DFT results

When the reaction H2(g) + C2H5* → H* + C2H6(g) (exchange with a surface group; the molecule's H atom bonds to the surface group's C atom, and the rest of the molecule stays on the surface) at a surface In atom on otherwise bare InN(10-10) (adjacent N-H group, surface supercell of 1.61 nm²) is calculated with RPBE//r²SCAN+rVV10 (remark: not checked against measurements), the forward reaction barrier from the adsorbed state is 1.09 eV, the transition state energy with respect to the isolated reactants is 1.13 eV, the reverse barrier from the adsorbed products is 1.21 eV and the overall reaction barrier, maximum energy rise from any state to a subsequent state, including product desorption is 1.13 eV.
We ran PBEsol on rescaled r²SCAN geometries on a freestanding 1.78-nm-thick (10-11)-oriented thin film of Ti (titanium) (P6_3/mmc, #194) (16 atomic planes, top and bottom Ti-terminated and truncated 0.37 Å above the next plane, [11-2-3] transport at 300 K) (remark: not checked against measurements; functionals differ widely on its moments) and found that its ballistic conductance per unit width for a Fermi level shift of -0.2 eV is 8.55 G₀/nm, its ballistic conductance per unit width for a Fermi level shift of -0.1 eV is 8.51 G₀/nm, its ballistic conductance per unit width for a Fermi level shift of +0.1 eV is 9.28 G₀/nm and its ballistic conductance per unit width for a Fermi level shift of +0.2 eV is 9.30 G₀/nm.
We ran rev-vdW-DF2//r²SCAN+rVV10 on Si2Cl6/GaAs(110), clean surface (molecular adsorption, coverage 0.74 nm⁻²) (remark: the same calculation in r2SCAN+rVV10 missed its lab check; at best metastable, as a reacted form is lower in r2SCAN+rVV10) and found that its adsorption energy, defined as E(adsorbate/surface) − E(surface) − E(free adsorbate) is -0.49 eV.
When Al-P bond breaking by acid hydrolysis (H3O⁺, aqueous) in the Al(OH)2(H2O)-PH2 cluster model of AlP (3 extra explicit H2O, [etchant] = 1 M, hydrolysis pathway) is calculated with LC-ωPBE-D3(BJ)/SMD//B3LYP-D4 (remark: this method missed its lab check; includes the metal's uptake of water; the metal may hold too few waters), the Gibbs energy change ΔG for forming the prereaction complex from the separated reactants at 25 °C is -6.8 kJ/mol, the Gibbs free energy of TS1 relative to the separated reactants (2 H transfers) at 25 °C is 24.1 kJ/mol, the Gibbs energy of the reaction intermediate referenced to the infinitely separated reactants (bond still intact, nothing newly coordinated to the metal except water, 25 °C) is -60.2 kJ/mol and the Gibbs energy ΔG of the post-reactive complex relative to the reactants at infinite separation (25 °C) is -79.1 kJ/mol.
When anatase-phase TiO2 (space group I41/amd) with 3.12% of the Ti atoms replaced by Sb (9.1×10²⁰ cm⁻³) (neutral dopants arranged periodically, fixed undoped r2SCAN cell, without spin-orbit interaction) is calculated with TASK on r²SCAN geometries (remark: not checked against measurements), the rigid-band E_F − E_CBM of the pure host at equal electron concentration is 0.302 eV and the rigid-band density of states at the Fermi level of the undoped host at the same electron concentration is 5.5e+21 per eV per cm³.
We ran r²SCAN+rVV10 on a loss peak (mostly the O-H stretch of hydrogen-bonded OH bonded to two Al) in the infrared difference spectrum (after less before, reacting groups only, field normal to the surface, 20 cm-1 line width) of the step O-H* + (O)2MoF4* → (O)3MoF3* + HF (earlier: MoF6 binds at O-H and loses F as HF, then the grafted group loses F as HF to another O-H) on (0001)-oriented α-Al2O3 with a hydroxylated surface (15.3 bridging OH sites/nm²) (1.4 nm² surface cell) (remark: such values missed their lab check in r2SCAN+rVV10; the product may have lower forms) and found that its harm. freq. is 3661 cm^-1.
We ran r²SCAN+rVV10 on the band of the N-C stretch of CH3 bonded to N (mixed with the N-C stretch of CH2 bonded to C and N; the higher in wavenumber of 2 such; one mode per cell) at the reacting site after the step O-H* + Hf(NEtMe)4 → O-Hf(NEtMe)3* + HNEtMe on α-cristobalite SiO2(101) with 4.9 single silanols per nm² (1.6 nm² cell) (remark: the product may have lower forms) and found that its mean length of the bonds involved in the stretch is 1.451 angstrom, its Cartesian spring constant between the bonded atoms along the internuclear axis is 20.0 eV/Å² and its relative contribution of the named vibration to the band is 48 %.
We ran r²SCAN+rVV10 on a shorted capacitor of wurtzite Zn0.67Mg0.33O (0001) between Hf(0001) electrodes (8 cation planes thick, ordered alloy with zigzag chains of the rarer cation, hcp Hf strained to fit the film, single domain, at the interface that the polarization points toward) (remark: not checked against measurements; an interface reacted; the film reconstructed here) and found that its distance along the interface normal from the film's last cations to the 1st electrode layer is 2.43 angstrom, its first-layer buckling of the electrode is 0.09 angstrom, its Q_Bader/A of the electrode's nearer half is 19.36 e/nm², its mean Bader charge on the outermost oxygen atoms of the film is -1.48 e and its max. height of film O above the film's terminating cation layer is 3.72 angstrom.